tetragonal PdPtNi$_8$ (P4/m, no. 83) was studied in GGA-PBEsol, where its enthalpy of formation equals -0.01 eV/atom.